Simulation summary

diamond (C), Ni_{C} center, charge -1, spin 3/2, about Td symmetry, nucleus: Ni with 4 C at 1.77 Å, part of the defect and with the most spin
functional: HSE06 hybrid DFT
remark: not checked against measurements
quadrupole coupling eQVzz/h of ⁶¹Ni: 0.00 MHz